## vapor-phase ligand metathesis of SnCl4 with GeH4 giving SnHCl3 and GeH3Cl
CCSD(T)//ωB97X-D3(BJ) results
remark: not checked against measurements
enthalpy change from reactants to products at 298 K: 8.1 kJ/mol

## vapor-phase ligand metathesis of In(CH3)Cl2 with Al(CH3)3 giving In(CH3)2Cl and Al(CH3)2Cl
ωB97M-V//ωB97X-D3(BJ) results
remark: not checked against measurements
enthalpy change from reactants to products at 298 K: -44.1 kJ/mol
Gibbs free energy of the products relative to the reactants at 100 °C and 1 bar: -46.5 kJ/mol
Gibbs free energy of the products relative to the reactants at 200 °C and 1 bar: -47.2 kJ/mol
Gibbs free energy of the products relative to the reactants at 300 °C and 1 bar: -48.0 kJ/mol
Gibbs free energy of the products relative to the reactants at 400 °C and 1 bar: -48.7 kJ/mol

## homogeneous gas-phase protolytic reaction between Si(CH3)4 and HBr producing SiBr(CH3)3 and CH4
ωB97M-V//ωB97X-D3(BJ) results
enthalpy change from reactants to products at 298 K: -110.0 kJ/mol
Gibbs free energy of the products relative to the reactants at 100 °C and 1 bar: -112.3 kJ/mol
Gibbs free energy of the products relative to the reactants at 200 °C and 1 bar: -112.6 kJ/mol
Gibbs free energy of the products relative to the reactants at 300 °C and 1 bar: -112.8 kJ/mol
Gibbs free energy of the products relative to the reactants at 400 °C and 1 bar: -112.8 kJ/mol

## WOCl4(g) + HN(CH3)2(g) → WO(N(CH3)2)Cl3(g) + HCl(g)
PBE0-D3(BJ)//ωB97X-D3(BJ) results
remark: the same calculation in ωB97M-V missed its lab check on transition metals' reaction enthalpies
enthalpy change from reactants to products at 298 K: -25.2 kJ/mol

## the gas-phase ligand exchange ReCl5 + Zn(C2H5)2 → Re(C2H5)Cl4 + Zn(C2H5)Cl
r²SCAN-D4//ωB97X-D3(BJ) (ωB97X-V for some structures) results
remark: not checked against measurements; strong spin-orbit coupling is left out
enthalpy change from reactants to products at 298 K: -109.8 kJ/mol

## the gas-phase oxidative addition Pt(CH2CHCH2)2 + CH3CH2I → Pt(CH2CHCH2)2(C2H5)I
ωB97M-V//ωB97X-D3(BJ) results
remark: this method missed its lab check on transition metals' reaction enthalpies
enthalpy change from reactants to products at 298 K: -7.0 kJ/mol
Gibbs free energy of the products relative to the reactants at 100 °C and 1 bar: 60.2 kJ/mol
Gibbs free energy of the products relative to the reactants at 200 °C and 1 bar: 78.5 kJ/mol
Gibbs free energy of the products relative to the reactants at 300 °C and 1 bar: 96.7 kJ/mol
Gibbs free energy of the products relative to the reactants at 400 °C and 1 bar: 114.8 kJ/mol

## gas-phase oxidative addition NbHCp2 + SiH4 → NbH2(SiH3)Cp2
PBE0-D3(BJ)//ωB97X-D3(BJ) results
remark: the same calculation in ωB97M-V missed its lab check on transition metals' reaction enthalpies
enthalpy change from reactants to products at 298 K: -130.0 kJ/mol

## the gas-phase protolysis Nb(CH3)3Cl2 + HI → Nb(CH3)2Cl2I + CH4
PBE0-D3(BJ)//ωB97X-D3(BJ) results
remark: the same calculation in ωB97M-V missed its lab check on transition metals' reaction enthalpies
enthalpy change from reactants to products at 298 K: -143.9 kJ/mol

## vapor-phase ligand metathesis of TaH(CH3)2Cl2 with SiH4 giving TaH2(CH3)Cl2 and SiH3CH3
CCSD(T)//ωB97X-D3(BJ) results
remark: not checked against measurements
enthalpy change from reactants to products at 298 K: 11.3 kJ/mol

## gas-phase addition W((CH3)3CN)2(N(CH3)2)2 + SiH2Cl2 → W(SiH2ClNC(CH3)3)((CH3)3CN)(N(CH3)2)2Cl
r²SCAN-D4//ωB97X-D3(BJ) results
remark: not checked against measurements
enthalpy change from reactants to products at 298 K: -61.8 kJ/mol

## homogeneous gas-phase protolytic reaction between MoF5 and H2O2 producing Mo(OOH)F4 and HF
PBE0-D3(BJ)//ωB97X-D3(BJ) results
remark: the same calculation in ωB97M-V missed its lab check on transition metals' reaction enthalpies
enthalpy change from reactants to products at 298 K: -13.8 kJ/mol

## vapor-phase ligand metathesis of GeH(CH2CH3)3 with Zn(C2H5)2 giving Ge(CH2CH3)4 and ZnH(C2H5)
r²SCAN-D4//ωB97X-D3(BJ) results
remark: not checked against measurements
enthalpy change from reactants to products at 298 K: -14.2 kJ/mol